Simulation summary

crystal & symmetry & functional & remark & ΔEf [eV/atom] \\
\hline
Tl2FBr & R-3m & r2SCAN meta-GGA & - & -1.4 \\
AlInMgO4 & R3m & r2SCAN meta-GGA & - & -2.7 \\
Nowotny–Juza CdLiP & - & DFT-LDA & - & -0.5 \\
Cs2P2SO5 & Imm2 & GGA-PBEsol & - & -2.0 \\
NaBaLaCl6 & P3 & HSE06 hybrid DFT & - & -2.5 \\
In2S2BrI & Cm & RPA@r2SCAN & - & -0.8 \\
Mg4Pt3AuGa2 & C2 & r2SCAN+rVV10 & doubtful: it includes the strain energy of another functional's geometry & -0.7 \\
Ag2GeTe2O & Cmc21 & MACE-MPA-0 (machine-learned potential) & - & -0.4 \\
Mg2CdSeTe2 & C222 & HSE06 hybrid DFT & - & -0.9 \\
La2Al2Se & R-3m & PET-MAD-S 1.6 (machine-learned potential) & - & -1.2 \\
tetragonal YNbO4 & I41/a & WC & doubtful: it includes the strain energy of another functional's geometry & -3.3 \\
WSnK2O6 & Fm-3m & HSE06 hybrid DFT & - & -2.0 \\